HSE06-D3(BJ)//r2SCAN+rVV10 gives the etch step (*O)2SiF2 + PF3(g) → (*O)SiF3 + *OPF2 (PF3 breaking the Si-O back bond; once the site has reacted with 1 HF) on OH-terminated amorphous SiO2 (4.1 OH nm⁻²) (at the silicon atom that originally has 1.57 and 1.58 Å Si-F bonds and 1.60 and 1.61 Å Si-O bonds, losing the 1.61 Å bond, 1.45 nm² per cell) (remark: not checked against measurements; one patch of a glass that a learned potential made; one site of one small amorphous model; the surface is metastable, as it has a lower form) an adsorption energy before reaction (negative if bound) of -0.58 eV, a reaction energy (from the separated reactants to the product) of -0.25 eV and a reaction energy (from the separated reactants to the product, at the best site found) of -0.31 eV.

RPBE//r2SCAN+rVV10 gives the reaction Si3H8(g) → SiH(SiH3)2* + H* (dissociative adsorption; SiH(SiH3)2 goes to the Ge atom and H to the Si atom) at neighbouring atoms of two dimers in one row (bare Si and bare Ge) on clean (001) surface of silicon with 2×1 periodicity (2.36 nm² surface cell) (remark: not checked against measurements) an adsorption energy before reaction (negative if bound) of 0.21 eV.

ωB97M-V//r2SCAN+rVV10 predicts that the etch step (*Si)3Si(CH3) + H2O(g) → (*Si)3Si(OH) + CH4(g) (H2O replacing CH3) on Si(111), with one CH3 on each top Si atom (1.15 nm² surface cell) (remark: not checked against measurements) has an adsorption energy before reaction (negative if bound) of -0.11 eV, a reaction energy (from the separated reactants to the separated products) of -0.85 eV, a reaction energy (from the separated reactants to the adsorbed products, before desorption) of -0.99 eV and a desorption energy of the gaseous product of 0.14 eV.